Q: What does DD-PBE0 on HSE06 geometries give for Zn substituting for Y in bixbyite Y₂O₃ (charge -2, spin 1/2, on the Y site with 6 O at a mean 2.28 Å, about C1 symmetry, nucleus: Y with 6 O at 2.29 to 2.32 Å, 3.12 Å from the atom with the most spin) (remark: this charge is never the stable one; the isotropic part lacks core polarization)?
A: The ⁸⁹Y isotropic hyperfine coupling constant is -26.3 MHz and the ⁸⁹Y dipolar hyperfine coupling constant T (A∥ = A_iso + 2T) is -1.59 MHz.